DFT results

orthorhombic MnLiSi2O6 (space group Cmce) (bands: r2scan) was studied in r2SCAN, where its frontier d-electron bandwidth W equals 1.25 eV, its largest hopping integral in the frontier d bands equals 0.087 eV and its frontier d-level spread equals 0.88 eV.
Within r2SCAN, orthorhombic LiFeO2 (lithium iron oxide) (space group Pna2_1) (bands: r2scan) is found to have a frontier d-electron bandwidth W of 2.99 eV, a largest hopping integral in the frontier d bands of 0.571 eV and a frontier d-level spread of 1.45 eV.
Within PBEsol, O3-CrNaO2 is found to have a frontier d-electron bandwidth W of 1.40 eV, a largest hopping integral in the frontier d bands of 0.204 eV and a frontier d-level spread of 0.04 eV.
tetragonal ScCrO4 (scandium chromium oxide) (space group I4_1/amd) (bands: r2scan) was studied in r2SCAN, where its frontier d-electron bandwidth W equals 1.19 eV, its largest hopping integral in the frontier d bands equals 0.087 eV, its electronic dimensionality from the connectivity of the dominant hopping integrals equals 3 and its frontier d-level spread equals 0.07 eV.
Within r2SCAN, rhombohedral LiTcO3 (lithium technetium oxide) (space group R3c) (bands: r2scan) is found to have a frontier d-electron bandwidth W of 3.12 eV, a largest hopping integral in the frontier d bands of 0.399 eV and a frontier d-level spread of 0.23 eV.
cubic FeKRb2F6 (bands: r2scan) was studied in r2SCAN, where its frontier d-electron bandwidth W equals 2.57 eV, its largest hopping integral in the frontier d bands equals 0.018 eV and its frontier d-level spread equals 2.45 eV.
tetragonal K2NaMnF6 (potassium sodium manganese fluoride) (space group I4/mmm) was studied in PBEsol, where its frontier d-electron bandwidth W equals 1.37 eV, its largest hopping integral in the frontier d bands equals 0.024 eV and its frontier d-level spread equals 1.23 eV.
Within PBEsol, rhombohedral NaMnCl3 (sodium manganese chloride) (space group R-3) (bands: pbesol) is found to have a frontier d-electron bandwidth W of 1.01 eV, a largest hopping integral in the frontier d bands of 0.132 eV and a frontier d-level spread of 0.70 eV.